First-principles data

BaNiZnAs2(100) (I-4m2, tetragonal), 4.1 Å film | PBEsol | density of states within about 0.2 eV of the Fermi energy: 0.839 states/eV per atom
TiNbNi(010) (Ima2, orthorhombic), 12.1 Å film | PBEsol | density of states within about 0.2 eV of the Fermi energy: 1.140 states/eV per atom
TaRu3Ge2 (P4/mmm, tetragonal) | LDA | density of states within about 0.2 eV of the Fermi energy: 0.571 states/eV per atom
AgCu2(11-20) (P-3m1, trigonal), 4.0 Å film | r2SCAN (remark: doubtful: the k-mesh, or the interpolation on it, may be too coarse) | density of states within about 0.2 eV of the Fermi energy: 0.295 states/eV per atom
Zr4CN3 (P-3m1), (11-20) surface, 8.0 Å film | PBEsol | density of states within about 0.2 eV of the Fermi energy: 0.595 states/eV per atom
Pd3Ag (P63/mmc, hexagonal) | HSE06 | density of states within about 0.2 eV of the Fermi energy: 0.639 states/eV per atom
Hf3ZrFe4 (P4/mmm), (110) surface, 6.6 Å film | PBEsol (remark: doubtful) | density of states within about 0.2 eV of the Fermi energy: 1.183 states/eV per atom
Ti5As2S (Pbam), (010) surface, 15.1 Å film | PBEsol | density of states within about 0.2 eV of the Fermi energy: 0.843 states/eV per atom
PtAu4Ag(010) (Cmc21, orthorhombic), 14.8 Å film | HISS | density of states within about 0.2 eV of the Fermi energy: 0.275 states/eV per atom
VW(101) (P4/nmm, tetragonal), 8.2 Å film | PBEsol | density of states within about 0.2 eV of the Fermi energy: 0.869 states/eV per atom
Ti2TaZn (P4/mmm), (110) surface, 9.1 Å film | BEEF-vdW (remark: doubtful: the cells may differ in a second way, such as a distortion that only some of them made, so their differences needn't come from the stated change) | density of states within about 0.2 eV of the Fermi energy: 1.399 states/eV per atom
TaNb2Si2(101) (P4/mbm, tetragonal), 12.3 Å film | HSE06 | density of states within about 0.2 eV of the Fermi energy: 0.442 states/eV per atom